Within DFT-LDA, a free-standing 2D crystal of HfSSe (parallel bilayer, Se-on-Hf stacking) (remark: doubtful) is found to have an ionisation energy of 5.71 eV.